W on Si's site near the interface of pseudomorphic Si0.75Ge0.25 on Si(001), in Si$_{0.75}$Ge$_{0.25}$, 2.1 Å from interface 1, bonded to 4 Si atoms by HSE06 (remark: one site in one model) → vertical transition level relative to the valence band maximum of Si$_{0.75}$Ge$_{0.25}$, q = -1 → 0 0.75 eV, lattice relaxation energy following the vertical -1 → 0 transition 0.05 eV, ΔQ (0/-1) 0.6 amu^½ Å
interstitial O near SiO$_2$ on Si-strained Si$_{0.75}$Ge$_{0.25}$(001), Si$_{0.75}$Ge$_{0.25}$, 0.8 Å from interface 2, bonding to Si: 2 at charge 0, 2 at charge -2 by HSE06 (remark: one site in one model; a metastable level; its rebonding leaves an atom further out short of a bond; this method missed its lab check) → vertical transition level relative to the valence band maximum of Si$_{0.75}$Ge$_{0.25}$, q = -1 → -2 0.76 eV, lattice relaxation energy following the vertical -1 → -2 transition 0.35 eV, ΔQ (-1/-2) 2.7 amu^½ Å